Task: estimate the r2SCAN+rVV10 shifted to the HSE06 gap result for C2H3MnN9O in P21/c.
Answer: photon energy hν at the 1 per micron onset of direct absorption 4.56 eV, calculated onset energy in excess of the band gap E_g 0.07 eV, photon energy hν at the 10 per micron onset of direct absorption 5.19 eV, linear absorption coefficient (direct transitions, 589 nm) 0.00 per μm and theoretical maximum power conversion efficiency of a 0.5 μm thick solar cell from direct absorption 0.0 %

Q: What does r2SCAN+U+rVV10 shifted to the HSE06 gap give for MgMn(OH)2Cl2 in P3m1?
A: The photon energy hν at the 1 per micron onset of direct absorption is 5.62 eV, the calculated onset energy in excess of the band gap E_g is 0.83 eV, the photon energy hν at the 10 per micron onset of direct absorption is 6.93 eV, the linear absorption coefficient (direct transitions, 589 nm) is 0.00 per μm and the theoretical maximum power conversion efficiency of a 0.5 μm thick solar cell from direct absorption is 0.0 %.

Task: estimate the r2SCAN+rVV10 shifted to the HSE06 gap result for N2O3 in P212121.
Answer: photon energy hν at the 1 per micron onset of direct absorption 2.81 eV, calculated onset energy in excess of the band gap E_g 0.07 eV, photon energy hν at the 10 per micron onset of direct absorption 2.92 eV, linear absorption coefficient (direct transitions, 589 nm) 0.00 per μm and theoretical maximum power conversion efficiency of a 0.5 μm thick solar cell from direct absorption 5.4 %

Task: estimate the r2SCAN+rVV10 shifted to the HSE06 gap result for monoclinic C2H8Br3CdN in P2_1/c, No. 14.
Answer: photon energy hν at the 1 per micron onset of direct absorption 5.01 eV, calculated onset energy in excess of the band gap E_g 0.34 eV, photon energy hν at the 10 per micron onset of direct absorption 5.24 eV, linear absorption coefficient (direct transitions, 589 nm) 0.00 per μm and theoretical maximum power conversion efficiency of a 0.5 μm thick solar cell from direct absorption 0.0 %